{"formula": "a free-standing (0001) film of 8 cation layers cut from α (corundum, R-3c) Al2O3", "case": "indexed on a 4.8 × 4.8 × 13.0 Å cell, with 1 × (3 O replaced by 2 N) on each face per 20 Å² cell", "xc": "LDA on r2SCAN+rVV10 geometries", "remark": "not checked against measurements; it may have no barrier to the lower form; only metastable", "γ_surf (mean of both faces, relative to the crystal and free NH3 and H2O at 0 K) [J/m2]": 8.1, "energy relative to the bulk α (corundum, R-3c) phase and free NH3 and H2O at 0 K [meV per cation]": 1241.8, "reaction energy per 3 O replaced by 2 N in the bare film, consuming NH3 and releasing H2O (negative if favorable) [eV]": 7.464, "magnitude of the vacuum-level step across the film [eV]": 1.15}
{"formula": "SiO2(101) (α-cristobalite, single SiOH: 4.9 nm⁻²)", "case": "surface O atom (bonded to Si, and to Hf of the adsorbate; 0.3 Å below the adsorbate-free surface's top heavy atom) beside the adsorbed product of the step O-Hf(NEt2)3* + H2O → O-Hf(NEt2)2(OH)* + HNEt2 (earlier: Hf(NEt2)4 binds at O-H and loses NEt2 as HNEt2), adsorbate coverage of 0.61 per nm²", "xc": "HSE06 ΔSCF on r2SCAN+rVV10 geometries", "remark": "its lab check passed, but had no case like this; the product may have lower forms", "O 1s BE (vs. E_vac of the adsorbate-free surface, one-point calibration to experiment) [eV]": 536.37, "binding energy offset of the oxygen 1s photoemission peak from the substrate's own peak [eV]": -1.58}
{"formula": "Al1 N1", "sg": "No. 186", "case": "ordered alloy with gallium at a site fraction x = 1/8 on the aluminum sublattice, wurtzite-type, uncharged Al7GaN8 cell in space group P3m1, [0001] tensile loading with all other stresses relaxed to zero", "xc": "r²SCAN", "elastic strain energy per atom under a tensile strain of 15% [meV atom⁻¹]": 238.4, "elastic strain energy per atom under a tensile strain of 16.2% [meV atom⁻¹]": 271.4, "elastic strain energy per atom under a tensile strain of 17.5% [meV atom⁻¹]": 303.7}
{"formula": "surface reaction SiFI* → SiF* + I* on the Ni-terminated δ-Ni2Si(100) surface (axes b < a < c)", "xc": "harmonic transition-state theory on rev-vdW-DF2", "remark": "this method missed its lab check on barriers; an adsorbate has partly split; the saddle is mainly another motion than the bond's breaking", "decadic logarithm of the forward rate coefficient in s⁻¹ at 200 °C": 9.6, "decadic logarithm of the forward rate coefficient in s⁻¹ at 300 °C": 10.1, "decadic logarithm of the forward rate coefficient in s⁻¹ at 400 °C": 10.4}
{"formula": "pseudomorphic Pb on single-layer WSe2", "case": "θ = 2 ML", "xc": "r2SCAN+rVV10", "WF [eV]": 3.60, "shortest bond from the contact layer to a substrate Se atom [Å]": 3.80, "QTAIM (Bader) charge per atom of the first layer [e]": 0.06, "magnitude of the Hirshfeld spin moment per top-layer atom [μ_B]": 0.00}
{"formula": "pristine Rh(111)", "case": "surface Rh atom (bonded to 9 Rh, and to O of the adsorbate; 0.1 Å above the adsorbate-free surface's top heavy atom; one of 6 alike) beside reacted O3 (split into O (on Rh) and O2 (on Rh)), adsorbate coverage of 1.01 per nm²", "xc": "r2SCAN on r2SCAN+rVV10 geometries", "remark": "other products may be lower", "ground-state q_Bader(Rh) [e]": 0.16, "final-state Bader charge of Rh, including the core-hole charge [e]": 0.03, "full span of initial-state Rh 3d5/2 XPS shifts within the set of like atoms (highest − lowest) [eV]": 0.30}
{"formula": "gaseous SeI3", "case": "name: selenium triiodide", "xc": "ωB97X-D3(BJ)", "Se partial atomic charge (Hirshfeld) [e]": 0.14, "minimum Hirshfeld atomic charge q(I) [e]": -0.09, "maximum Hirshfeld partial charge among the I atoms [e]": 0.04, "net Hirshfeld spin population at the Se site": 0.26, "lowest Hirshfeld spin population on a single I atom": 0.04, "maximum Hirshfeld spin population ρs(I)": 0.35}
{"formula": "the gas-phase dissociative ionization e⁻ + Mo(NCMe) → Mo⁺ + MeCN + 2 e⁻", "case": "NCMe: acetonitrile", "xc": "PBE0-D3(BJ)//ωB97X-D3(BJ)", "remark": "not checked against measurements", "0 K thermochemical threshold energy [eV]": 7.92}
{"formula": "NH2/NH-terminated β-Si3N4(0001) (6.0 NH2 nm⁻², 6.0 NH nm⁻²)", "case": "band of the symmetric N-H stretch of weakly hydrogen-bonded NH2 bonded to Si (2 modes per cell) at the reacting site after the step N-H* + Si(nPr)Cl3 → N-Si(nPr)Cl2* + HCl, cell area 1.5 nm²", "xc": "GGA-PBEsol", "remark": "not checked against measurements; the product may have lower forms; rough, from few k-points", "integrated IR absorption intensity per cell, summed over both in-plane polarisations [km/mol]": 150}
{"formula": "the reaction SiN(CH3)2* → N(CH3)2* + Si* on Si-terminated Mo3Si(110)", "xc": "optB88-vdW//rev-vdW-DF2", "remark": "the same calculation in rev-vdW-DF2 missed its lab check", "reaction barrier measured from the adsorbed reactant [eV]": 0.20}
{"formula": "bare Mo(110)", "case": "reaction MoO2Cl2 → MoO2Cl* + Cl* at a full inhibitor layer of benzotriazole (bound by benzotriazole → C6H5N3*; 2.0 per nm²), less one molecule per cell,, 1.54 nm² cell", "xc": "rev-vdW-DF2//r2SCAN+rVV10", "remark": "not checked against measurements", "ΔEr for forming the adsorbed products from the non-interacting reactants [eV]": -5.03}
{"formula": "one N atom replacing one O atom in amorphous In-Ga-Zn oxide (In:Ga:Zn atomic ratio 3:2:1)", "case": "O site with bond lengths of 1.88, 1.89 Å (O–Ga) and 2.25, 2.29 Å (O–In) before defect formation, εF at the CBM, μ = ½E(N2) and ½E(O2)", "xc": "HSE", "remark": "a learned potential made the glass; not checked against measurements, and a related check on crystals missed; a single hole may be bound too weakly; one site in one model", "energy of formation for charge state 0 [eV]": 4.89}
{"formula": "amorphous phase of In-Ga-Zn-O with 1:3:2 cation stoichiometry", "case": "Ga atom (neighbours O at 1.84, 1.85 and 1.87 Å; nearest metal Ga at 2.59 Å; 1.94 Å from the defect) with the most spin in its sphere at an O vacancy holding one H (charge 0; as H on metal; the missing O was bonded to 2 Ga and 1 Zn; nearest metals Ga at 1.6 Å, Ga at 1.9 Å, Zn at 2.2 Å, Ga at 3.2 Å and Ga at 3.3 Å)", "xc": "r²SCAN", "remark": "not checked against measurements; a learned potential made the glass; this method's Ga and In couplings were 30 to 70% too small in two measured radicals; the isotropic part lacks core polarization; this form is never the stable one in HSE06", "⁶⁹Ga isotropic hyperfine coupling constant [MHz]": 2181, "gallium-69 principal hyperfine value of least magnitude [MHz]": 2106, "principal value of A(⁶⁹Ga) with the second-largest magnitude [MHz]": 2108, "largest-magnitude ⁶⁹Ga A-tensor principal component [MHz]": 2327}
{"formula": "tetragonal (P42/nmc) Hf0.5Zr0.5O2 doped with 6.25 at.% Ce (cation basis)", "case": "εxx = εyy = +3% referred to the polar phase's (111) plane, this phase's own lowest-energy orientation, one SQS realization, Hf15Zr15Ce2O64", "xc": "LDA", "remark": "the same calculation in r2SCAN+rVV10 missed its lab check; the tetragonal cell is distorted, and is tetragonal only on average", "ΔE relative to the polar Pca2_1 film [meV per formula unit]": -7.6}
{"formula": "aqueous [Sn(C3H2O4)(H2O)2]", "case": "distorted seesaw, singlet, ligand bound by 2 carboxyl O; ligand, in any protonation state: malonate", "xc": "B3LYP-D4/C-PCM with no outer waters", "length of the O–H bond to the most positive H atom [Å]": 0.973, "zero-point vibrational energy (ZPVE) [kJ mol⁻¹]": 266.0, "CN of Sn": 4}
{"formula": "gaseous MoF2Cl3", "case": "name: trichlorodifluoromolybdenum", "xc": "r2SCAN-D4//ωB97X-D3(BJ)", "remark": "not checked against measurements", "first vertical ionization energy [eV]": 9.33, "first adiabatic ionization energy [eV]": 9.04, "vertical electron affinity (VEA) [eV]": 3.12, "adiabatic electron affinity [eV]": 3.61, "vertical electron detachment energy of the anion [eV]": 3.82}
{"formula": "4H-SiC", "case": "O substituting for C complexed with O in an interstitial position, 4H polytype, charge +1, spin 1/2, on the hexagonal site of C, about Cs symmetry, nucleus: C with 4 Si at 1.87 to 1.89 Å, 1.89 Å from the atom with the most spin", "xc": "DD-PBE0 on HSE06 geometries", "remark": "this charge is never the stable one", "A_iso(¹³C) [MHz]": 32.9, "anisotropic ¹³C HFC A_aniso (A∥ = A_iso + 2A_aniso) [MHz]": 5.49, "∫(ρ↑ − ρ↓) dV over the atom's Voronoi cell [electrons]": 0.067}
{"formula": "perovskite SrHfO3", "case": "(110) film at +2% biaxial strain, space group Pnma, pseudocubic axes a ≤ b, single domain at 0 K and fixed strain", "xc": "GGA-PBEsol", "remark": "not checked against measurements", "average total (electronic + ionic) dielectric constant": 35.5, "out-of-plane static dielectric constant": 29.2, "εs along a": 31.0, "zero-frequency dielectric constant for E ∥ b": 31.0, "zero-frequency relative permittivity for E ∥ c": 44.4}
{"formula": "one ruthenium atom incorporated on the nickel sublattice of NiAl at 0.2 Å below the Al/Ni-terminated (110) face", "xc": "rev-vdW-DF2", "remark": "this method missed its lab check on pure metals", "substitution energy of Ru for Ni relative to solid Ru and ferromagnetic bulk Ni [eV]": 0.22, "energy of the impurity at this site relative to the same kind of site 4.2 Å deep (negative means more stable here) [eV]": 0.20}
{"formula": "TaN(001)/a-HfO2/TaN(001) stack with 4.8 × 10¹⁴ cm⁻² of additional O", "case": "int. 1", "xc": "r²SCAN", "remark": "one small model of the interface", "interfacial N–Hf bond density between electrode and oxide [per nm²]": 2.4, "avg. N-Hf bond length, electrode-to-dielectric bonds [Å]": 2.36, "interfacial Ta–O bond density between electrode and oxide [per nm²]": 14.3, "avg. Ta-O bond length, electrode-to-dielectric bonds [Å]": 2.04}
{"formula": "tetragonal BaTiO3", "case": "W substituting for Ba", "xc": "G0W0 from r2SCAN + r2SCAN relaxation energies", "remark": "the perfect host is probably unstable at 0 K; spin-orbit coupling matters here, and is left out; less sure for a partly filled d or f shell; a charge may not be stable; the host's gap is unsure; not converged with the cell's size; not checked against measurements", "(+4/+3) transition level above the valence band [eV]": 2.24}
{"formula": "c-In2O3", "case": "Sc substituting for In, +1 charge state, spin-1/2, at the In site with 6 O neighbors at an average distance of 2.19 Å, near-C1 symmetry", "xc": "r2SCAN on HSE06 geometries", "sum of In atomic spin populations [electrons]": -0.03, "sum of O atomic spin populations [electrons]": 1.04, "sum of Sc atomic spin populations [electrons]": -0.01}
{"formula": "the gas-phase dissociative electron attachment e⁻ + GeClBr → GeBr + Cl⁻", "xc": "CCSD(T)//ωB97X-D3(BJ)", "remark": "not checked against measurements", "0 K thermochemical threshold energy [eV]": 0.45}
{"formula": "oxygen vacancy in amorphous In–Ga–O (In:Ga = 3:1)", "case": "EF at CBM, ½O2 as reference state, 180-atom structure no. 1", "xc": "DD-PBE0", "remark": "a learned potential made the glass; not checked against measurements", "lowest defect formation energy over all sites, charge state +2 [eV]": 2.12}